Computed values

r2SCAN+rVV10 run on SnSe7 (space group P1) finished: E_f = -0.1 eV atom⁻¹
DFT-r2SCAN run on Mn2Ti4Y(100) surface (space group I4/mmm) finished: specific surface energy = 1.6 J/m^2